Simulation summary

HSE06 run on Ba2LaRuO6 in R-3, V substituting for Ru, 1 in 4 (remark: not the ground state; doubtful: it includes the strain energy of another functional's geometry) finished: energy of substitution = -4.30 eV
PET-MAD-S 1.6 (machine-learned potential) run on SrCuZn2Ga in Imm2, (010) surface, 8.5 Å film finished: specific surface energy = 0.96 J m-2
HSE06 run on Na2Nb2Se3S in P3m1, neutral S interstitial, 32-atom cell, from the pure elements finished: formation enthalpy = 1.91 eV
PBEsol run on SrPd2P4, (100) film, about 10 Å thick (on the ordered crystal's own axes) finished: DOS near EF (about ±0.2 eV) = 0.198 states/eV per atom
PET-OMat-S (machine-learned potential) run on Cd4 Cs2 K1 P4 Rb1 in C2/m finished: isotropic aggregate VS = 2.047 km s⁻¹, ΘD (elastic) = 212.8 K
MS-PBEl run on Pd1 Pt1 Sc2 (110) in Fm-3m, 11.5 Å thick film finished: DOS near EF (about ±0.2 eV) = 0.626 states/eV per atom
HSE06 run on Cu1 Ge2 Mn1 Sr1 (100) in I-4m2, 4.2 Å thick film (remark: doubtful: it includes the strain energy of another functional's geometry) finished: specific surface energy = 0.98 J m-2
vdW-DF run on Rh5 Sc4 Zr1 (110) in P4/mmm, 9.0 Å thick film finished: calculated bandgap = 0.00 eV
HSEsol+SOC run on La1 Ru3 Ta2 (110) in P4/mmm, 6.6 Å thick film (remark: doubtful: it includes the strain energy of another functional's geometry) finished: specific surface energy = 2.38 J m-2
PBEsol run on ytterbium fluoride (010) in Pnma, 10.1 Å thick film (remark: 4f levels left out) finished: EA = 2.32 eV
LDA run on Ta2WMoP4 in P-6m2 finished: DOS near EF (about ±0.2 eV) = 0.459 states/eV per atom
PET-OMat-S (machine-learned potential) run on C1 Fe2 La2 Si2 in C2/m finished: bulk modulus B0 = 98 GPa
rev-vdW-DF2 run on 1T-hafnium ditelluride, Sb(Hf) defect, 1 out of 9 (remark: doubtful) finished: energy of substitution = 2.58 eV
r²SCAN run on Co5 Mn1 (110) in P4/mmm, 6.9 Å thick film finished: WF = 4.25 eV
r²SCAN run on CsCl-type ScIr (110), 9.0 Å thick film finished: ⟨dNN⟩ = 2.727 angstrom, vertical distance between the film's topmost and bottommost nuclei = 6.937 angstrom, minimum nearest-neighbour distance = 2.669 angstrom
LDA run on tantalum diselenide in Cmce, sheet, 1L finished: DOS near EF (about ±0.2 eV) = 0.855 states/eV per atom
HSEsol run on Al2 C1 S1 in P-4m2, Hg(Al) defect, 1 out of 16 (remark: doubtful) finished: calculated largest energy gap near the Fermi level = 0.641 eV
HSE06 run on Ge2 Mg1 Sr1 Zn1 in F222 finished: calculated bandgap = 0.00 eV
HSE12s run on Ga5 In1 Se5 Te1 in Cm, sheet, thickness of 2 layers (remark: doubtful) finished: EA = 3.66 eV
PBEsol run on ordered Ta1.5Nb1.5Pt (10-10) in R32, 6.3 Å thick film finished: WF = 4.12 eV
r²SCAN run on Ca1 Ga2 Pd1 Pt1 in P4/nmm, neutral Ga(Ca) defect, pure-element reservoirs, 30-atom supercell finished: formation enthalpy = 2.65 eV
r²SCAN+D3(BJ) run on ordered PtS0.5Se1.5 in P3m1, neutral S(i) defect, supercell of 24 atoms (remark: doubtful: the average over energy may be far from the value at the Fermi level itself, and can even change the other way) finished: DOS near EF (about ±0.4 eV) = 0.166 states/eV per atom
AM05 run on Mo1 N3 W2 in P-6m2, C(N) defect (next to 6 W), 1 out of 12 finished: DOS near EF (about ±0.4 eV) = 0.483 states/eV per atom
HSE06 run on Ti2PBi in P63/mmc, C substituting for P, 1 in 8 finished: DOS near EF (about ±0.4 eV) = 0.417 states/eV per atom
TPSS run on Hf1 Mg1 N2 in I4_1/amd, Au(Mg) defect, 1 out of 8 (remark: doubtful) finished: net μ_spin per cell = 0.376 Bohr magnetons, maximum local spin moment = 0.130 Bohr magnetons
r²SCAN+SOC run on Au2AgInSb in P3m1, (11-20) surface, 8.6 Å film finished: DOS near EF (about ±0.2 eV) = 0.301 states/eV per atom
PBEsol run on C1 Ta1 Ti1 in P3m1, neutral V(C) defect, supercell of 27 atoms finished: DOS near EF (about ±0.4 eV) = 0.744 states/eV per atom
vdW-DF-C09 run on ordered In0.75Ga0.25Se in P-1, Cd(In) defect (site 3 of 3), 1 out of 12 (remark: doubtful: a missing or small moment may come from starting with too little spin, or none) finished: net μ_spin per cell = 0.000 Bohr magnetons, maximum local spin moment = 0.000 Bohr magnetons
rVV10 run on Nb1 Te4 Zr1 in C2/m finished: DOS near EF (about ±0.2 eV) = 0.612 states/eV per atom
PBEsol run on C1 Zr3, (11-20) film, thickness: approx. 8 Å finished: WF = 3.22 eV
HSE12s run on Hf1 Sr2 Te4 (100) in Pbam, 8.2 Å thick film finished: calculated minimum direct band gap = 1.644 eV
r²SCAN run on Pt2NiZn in I4/mmm finished: a-axis lattice constant = 3.929 angstrom, lattice parameter c = 7.084 angstrom